{"formula": "Li2CS3", "sg": "P63/mcm", "xc": "AM05", "computed band gap [eV]": 0.00}
{"formula": "Ge1 O4 Zr1", "sg": "Pmn21", "case": "under biaxial strain of +1.5% in the (100) plane", "xc": "HSE06@PBE", "computed band gap [eV]": 3.63}
{"formula": "Bi1 Sb1 Se1 Te2", "sg": "C2/m", "case": "C2/m chemical order, 67% hetero-pairs", "xc": "PBE+D3", "computed band gap [eV]": 0.00}
{"formula": "V2CGe MAX phase", "xc": "rVV10", "computed band gap [eV]": 0.00, "lab value": "band gap = 0 eV (MAX phase, a metal, no gap)"}